When ZnHgS2 (P3m1) is calculated with Stillinger-Weber (force field), the lowest Γ-point phonon frequency excluding acoustic modes (imaginary reported as negative) is 74.52 cm⁻¹.
We ran DFT (r2SCAN) on AlH3 (alane) (#167) (biaxial ε_∥ = -1.6%, (0001) plane) (remark: without LO-TO splitting) and found that its ω_max(Γ) is 2071 cm⁻¹.
We ran DFT (PBEsol) on InGa2Al3P6 (#8) (at the lattice parameters of InGa2Al3As6) and found that its average nearest-neighbour interatomic distance is 2.462 Å and its mean bond length between the P site and its 4 nearest neighbours is 2.487 Å.
We ran DFT (PBEsol) on B3Sb2As (Imm2) (-0.75% biaxial strain in the (001) plane) (remark: doubtful) and found that its average ε_∞ is 11.00 and its directionally averaged long-wavelength refractive index is 3.316.
When Si3Ge5 (P-43m) (+1% biaxial strain in the (001) plane) is calculated with DFT-LDA, the strain energy is 2.033 meV per atom and the half-trace of the in-plane stress tensor (compression negative) is 1.531 GPa.
We ran MACE-MPA-0 (machine-learned potential) on ScBiO3 (#9) and found that its heat of formation is -2.52 eV/atom.
When Rh (rhodium metal) is calculated with DFT-LDA, the mean density of states in a window of roughly ±0.2 eV centred on E_F is 1.391 states/eV per atom and the Fermi-surface average of v_F is 5.838 10⁵ m/s.
We ran DFT (PBEsol) on RuPd2NiSi4 (#6) (-1.2% axial strain in the [100] direction) and found that its longest Ni–X distance (X = first-shell neighbor) is 2.422 Å and its mean lateral strain ε_lat is 0.524 %.